With band alignment (HSE06, as a correction to r²SCAN), we obtain for the (101) face of tetragonal La$_2$MoO$_6$ (No. 121) (remark: about 0.5 eV more on a face of like energy) a HSE06 valence band offset (hole barrier) from GaN of 0.32 eV and a HSE06 limiting barrier height from GaN at the most stable surface of 0.32 eV.